Compound, Space group, Theory, Result
ZnRuO4, P21/c, r2SCAN, ΔHf -1.09 eV per atom
orthorhombic MnFe2Ga3, Cmmm, r2SCAN, ΔHf -0.15 eV per atom
rhombohedral Bi2SeS2, R-3m, HSE06, calculated band gap 1.62 eV
trigonal BaGeTeO6, P312, r2SCAN+rVV10, modulus of rigidity 51 GPa; modulus of elasticity 131 GPa